Computed values

## Sc5Co4Ga [#123]
PET-OMat-S (machine-learned potential) results
volume per atom: 16 Å³ per atom

## NiHfAs2 [P4/nmm]
LDA results
volume per atom: 15 Å³ per atom

## Pb3S2Br2 [#12]
MACE-MPA-0 (machine-learned potential) results
volume per atom: 35 Å³ per atom

## AgTeO3 [#12]
r2SCAN+D3(BJ) results
volume per atom: 15 Å³ per atom

## ZnN6 [C2]
HSE results
volume per atom: 15 Å³ per atom

## digallium pentatelluride [#36]
r2SCAN+D3(BJ) results
volume per atom: 32 Å³ per atom

## Ga2TeSe4 [#12]
HSE06+D3(BJ) results
volume per atom: 25 Å³ per atom

## ordered HfIn0.5Al0.5 [#123]
vdW-DF2 results
volume per atom: 21 Å³ per atom

## Sc5Pt4Ga [#123]
PET-MAD-S 1.6 (machine-learned potential) results
volume per atom: 18 Å³ per atom

## CaMg3O8 [#148]
GGA-PBEsol results
volume per atom: 10 Å³ per atom

## ordered Hf0.5Zr0.5Ta2AlC4 [#1]
r²SCAN results
volume per atom: 11 Å³ per atom

## LaAuAsH [P3m1]
PET-OMat-S (machine-learned potential) results
volume per atom: 19 Å³ per atom